Simulation summary

crystal	space group	system	functional	result	observed
ordered W₀.₅Mo₀.₅	Cmmm	-	CHGNet 0.3.0 (machine-learned potential)	average volume per atom 16.1 Å3/atom	-
In4Se3	R-3m	on the lattice of Bi4Se3	rev-vdW-DF2	calculated band gap 0.00 eV	unstrained In4Se3 (Pnnm): band gap = 0.65 eV
Cd₂MgWO₆	I4/m	-	PBE	average volume per atom 12.0 Å3/atom	-
Cr₄GaS₈	F-43m	-	PBE	maximum atom-resolved spin moment 2.737 μ_B	-